Computed values

| Compound | Space group | Case | Theory | Result | experiment |
|---|---|---|---|---|---|
| tetradymite-type Sb₂SeTe₂ | - | - | HSE06+D3 | a-axis length 4.169 Å; c 30.29 Å | a = 4.188, c = 29.937 Å (tetradymite type) |
| InGa6P2As5 | Cm | neutral Ga-on-P antisite (next to 2 Ga and 2 In), 28-atom cell | r²SCAN | mean outward displacement of first-shell atoms from the defect site 0.052 Å; maximum atomic displacement in the host lattice 0.127 Å | - |